DFT results

compound, case, theory, remark, ETS − E(separated reactants) [eV], transition-state energy relative to the adsorbed state [eV]
amorphous SiO₂ surface bearing 4.1 OH groups per nm², "reaction [CH3O3S]* + MoCl5 → Cl* + [CH3O3S]MoCl4 at a full inhibitor layer of methanesulfonic acid (bound by MeSO3H + OH* → CH3SO3* + H2O; 3.4 per nm²), less one molecule per cell,, 1.45 nm² periodic slab model", rev-vdW-DF2//r²SCAN+rVV10, "not checked against measurements; a higher saddle may lie on the way; from a constrained structure, not a true saddle; one patch of a glass that a learned potential made; the slab has a lower form", 0.46, 1.25